Calculated properties

Crystal; Symmetry; Method; E_f [eV/atom]
CuH10C10P2O2I; C2; r2SCAN+rVV10; -0.14